Within PBE, the chalcopyrite CuInSe2 (1 1 0) surface (I-42d) (8.2-Å-thick slab) (remark: doubtful: it includes the strain energy of another functional's geometry) is found to have a surface energy per unit area of 0.3 J/m^2. the ordered CdS0.8Se0.2 (1 0 0) surface (Imm2) (8.3-Å-thick slab) was studied in PET-MAD-S 1.6 (machine-learned potential), where its surface energy per unit area equals 0.4 J/m^2. Within EAM (force field), the B2 CoAl (1 1 0) surface (9.9-Å-thick slab) is found to have a surface energy per unit area of 2.8 J/m^2. The (1 1 0) facet of GaTaO4 (gallium tantalum oxide) (I4_1/amd) (6.8-Å-thick slab) was studied in r2SCAN+D3(BJ)+SOC (remark: doubtful: it includes the strain energy of another functional's geometry), where its surface energy per unit area equals 1.3 J/m^2. The (110) surface of AgBiO2 (Pmc21) (7.0 Å film) was studied in PBE, where its surface energy per unit area equals 0.1 J/m^2. Within LDA, the (010) surface of In2AlAs2Sb (Imm2) (8.6 Å film) is found to have a surface energy per unit area of 0.7 J/m^2. Within PBE, the fcc Ag (1 1 1) surface (16.4-Å-thick slab) (remark: doubtful: it includes the strain energy of another functional's geometry) is found to have a surface energy per unit area of 0.7 J/m^2. In the lab, Ag (Fm-3m) shows a mean surface energy of 1.14 J/m² (crystal-vapor). Within LDA, the L12 ScIn3 (1 1 1) surface (12.9-Å-thick slab) (remark: doubtful: it includes the strain energy of another functional's geometry) is found to have a surface energy per unit area of 0.8 J/m^2.